crystal  space group  case  functional  remark  result
freestanding (001)-oriented tetragonal HfO₂ (P42/nmc) thin film with a thickness of 6 cation layers  -  Miller indices referred to a 3.6 × 3.6 × 5.2 Å cell, NH substituted for O, 1 per 25 Å² surface cell on each side  r2SCAN+rVV10  not checked against measurements; it may have no barrier to the lower form; only metastable  ECoN in cation layer 1 from the surface (mean of both sides) 4.8; ECoN in cation layer 2 from the surface (mean of both sides) 6.1; ECoN in cation layer 3 from the surface (mean of both sides) 6.4
Ag interstitial in a-SiO₂  -  q = +1, average of the lowest-energy sites of the cells  r2SCAN meta-GGA  a learned potential made the glass  Q_B(Ag) 0.77 e; net spin magnetization 0 Bohr magnetons
beta-Si3N4  P63/m  Mg on Si's site next to interstitial H, charge -1, C1 symmetry, atom: the defect's H, with 1 N as neighbours  r2SCAN meta-GGA  further local modes may be missing  d(H···N) to the closest acceptor that N–H points towards 1.73 angstrom; D···A distance (N–H···N, nearest acceptor faced by the bond) 2.77 angstrom; θ(N-H...N) to the closest acceptor in front of the N-H bond 169 °
InGaZnO₄ in the amorphous phase  -  O atom (neighbours Ga at 1.85 Å (which has 5 O), In at 2.14 Å (6 O), In at 2.24 Å (6 O)), non-defective cell, melt-quench realization 2, spectrum broadened by 1 eV, photon energies calibrated using the experimental ZnO peak  r2SCAN with half a core hole  such values missed their lab check; a learned potential made the glass  O K-edge NEXAFS peak position (5th of 6) 542.2 eV; O K-edge NEXAFS peak position (6th of 6) 546.4 eV
the gas-phase reaction SiH3Cl + H2O → SiH2Cl(OH) + H2  -  -  transition-state theory on CCSD(T)//PBE0-D3(BJ)  not checked against measurements; the barrier from the reactants' complex may be much higher  base-10 logarithm of the per-molecule reaction rate in s⁻¹ at 200 °C and p(co-reactant) = 100 Pa -12.5; base-10 logarithm of the per-molecule reaction rate in s⁻¹ at 300 °C and p(co-reactant) = 100 Pa -9.8; base-10 logarithm of the per-molecule reaction rate in s⁻¹ at 400 °C and p(co-reactant) = 100 Pa -7.8
the aqueous cleavage of the Si-C bond of Si(OH)3-C(SiH3)3 (a cluster model of SiC or SiCO) by OH⁻  -  3 further explicit waters, etchant at 1 mol/L, associative path  LC-ωPBE-D3(BJ)/SMD//B3LYP-D4  this method missed its lab check  ΔG(separated reactants → reactant complex) at 25 °C -13.6 kJ mol⁻¹; ΔG‡(TS1) vs. separated reactants (Si–O formation, 25 °C) 47.7 kJ mol⁻¹; free energy of the adduct intermediate relative to the isolated reactants at 25 °C 21.0 kJ mol⁻¹; relative free energy of TS2 at 25 °C (Si-C cleavage and H transfer, separated reactants taken as zero) 58.6 kJ mol⁻¹; product-complex free energy at 25 °C, referenced to the free reactants -72.0 kJ mol⁻¹
In-Ga-Zn oxide (amorphous, 2:1:1 metal atomic ratio)  -  In atom (bonded to 5 O and 1 H; to 5 O without the defect; 1.95 Å from the defect) at an O vacancy holding one H (charge -1; as H on metal; the missing O was bonded to 1 In and 2 Ga; nearest metals Ga at 1.9 Å, In at 2.0 Å, Ga at 2.7 Å, Zn at 3.1 Å and Zn at 3.3 Å)  LAK on r2SCAN geometries  such values missed their lab check, which had only other elements; a learned potential made the glass; it may ionize in a larger cell; metals trap two of the electrons, and in HSE06 such forms are almost never as stable as charge +1  indium-115 quadrupolar coupling C_Q 151 MHz
reaction [GaF(OH)(H₂O)₄]⁺ (octahedral, singlet) → [GaF(OH)(H₂O)₃]⁺ (trigonal bipyramidal, singlet) in water  -  atom balance closed with H2O(liq)  r2SCAN-D4/SMD//B3LYP-D4 with no outer waters  not checked against measurements  standard-state Gibbs free energy change (25 °C) 15.7 kJ mol⁻¹